First-principles data

HSE06-D3(BJ)//r²SCAN+rVV10 predicts that the reaction O-H* + SiCl4 → O-SiCl3* + HCl (first ligand exchange) on OH/H-terminated Si(100)-(2×1) (one of each per dimer, all OH on the same side of the dimer row) (periodic cell with a 1.18 nm² cross section) (remark: r2SCAN+rVV10 missed its lab check on barriers) has a barrier height ΔE‡ referenced to the adsorbed reactant state of 0.56 eV, a TS energy relative to isolated reactants of 0.13 eV, a ΔE‡_rev (adsorbed products → TS) of 0.97 eV and an overall energy barrier including desorption (largest rise from any state to a subsequent one) of 0.56 eV.

RPBE//r²SCAN+rVV10 gives the reaction O-Ru(EtCp)* + H2 → O-RuH* + EtCpH (co-reactant's ligand exchange; following O-H* + Ru(EtCp)(dmpd) → O-Ru(EtCp)* + Hdmpd; the grafted Ru is bonded to one O and one OH of the surface; dmpd = 2,4-dimethylpentadienyl) on hydroxylated α-cristobalite SiO2(101) with 4.9 single silanols per nm² (1.63 nm² slab cell) (remark: r2SCAN+rVV10 missed its lab check on barriers; a higher saddle may lie on the way; a lower path may exist; a spin crossing wasn't calculated; the products lie above the transition state; the reference surface relaxed to a lower form; the saddle covers only part of the step) a forward reaction barrier from the adsorbed state of 0.07 eV, an E_TS relative to separated reactants of 0.02 eV and an overall energy barrier including desorption (largest rise from any state to a later one) of 2.44 eV.